First-principles data

With DFT-r2SCAN, we obtain for Ti2GeN in R-3m, no. 166 a N(E) within ~0.4 eV of EF of 0.648 states/eV per atom.

With rVV10, we obtain for P_S (site 2 of 4) in ordered HfSSe0.5Te0.5 in P1, no. 1 (1 in every 8 substituted) (remark: doubtful: it relaxed to a cell whose proportions differ from the given one's by over 8%) a substitutional energy of 2.19 eV.

Calculations on neutral Si_Hf in HfTa2Si2 in P4/mbm, no. 127 (40-atom supercell) with TM yield a N(E) within ~0.4 eV of EF of 0.331 states/eV per atom.

Calculations on Rb2NbF2Br4 in C2/m, no. 12 with DFT-r2SCAN yield a mean atomic volume of 29.9 Å3/atom.

Calculations on Co7P4 in P-6m2, no. 187 with PBEsol+DMFT yield a largest paramagnetic-state d-shell local moment at long times of 0.822 μ_B and a highest instantaneous on-site magnetic moment of the d electrons of 1.536 μ_B.

Calculations on neutral V_C (site 2 of 2) in Zr8Ge2C3N3 in P-3m1, no. 164 (48-atom supercell) with r2SCAN+SOC yield a N(E) within ~0.4 eV of EF of 0.339 states/eV per atom.

With DFT-r2SCAN, we obtain for Zr3RuLi2 in P4/mmm a N(E) within ~0.4 eV of EF of 0.942 states/eV per atom.

Calculations on a sheet of RuI3 in P-31m (1 layer) with rVV10 yield a largest local spin magnetic moment μ_spin of 0.680 μ_B.

With r2SCAN+D3(BJ)-ATM, we obtain for neutral V_Y (site 2 of 2) in La3Y2LuO9 in P3m1, no. 156 (supercell size: 45 atoms, reference: pure elements) a formation energy E_f of 13.56 eV.

With DFT-PBEsol, we obtain for V6PtGa in Pm-3, no. 200 a N(E) within ~0.4 eV of EF of 1.229 states/eV per atom.

With DFT-PBEsol, we obtain for a neutral Pt vacancy in Mg2PtGaO6 in R3 (40-atom cell) a N(E) within ~0.4 eV of EF of 0.463 states/eV per atom.

Calculations on Sr2PbSn3Se9 in C2, no. 5 with DFT-r2SCAN (remark: doubtful: it includes the strain energy of another functional's geometry) yield a mixing energy relative to PbSnSe3 and SrSnSe3 in the Amm2 structure of 0.310 meV per atom.

With HISS, we obtain for a (010) surface slab of Nb3WMo2 (~8 Å thick ({100} of the parent tetragonal lattice)) a computed electronic band gap of 0.00 eV.

Calculations on SnSi7GeC in Cm, no. 8 with MACE-MPA-0 (machine-learned potential) yield a mean atomic volume of 19.7 Å3/atom.

Calculations on Ta_Nb in TiNbRu2 in P4/mmm, no. 123 (1 in every 8 substituted) with TM (remark: doubtful: the cells may differ in a second way, such as a distortion that only some of them made, so their differences needn't come from the stated change) yield a N(E) within ~0.4 eV of EF of 0.742 states/eV per atom.

With DFT-HSE06, we obtain for a CuSnBiTe3(010) slab in P2_1/m, no. 11 (8.5-Å-thick slab) a computed min. direct gap of 1.346 eV.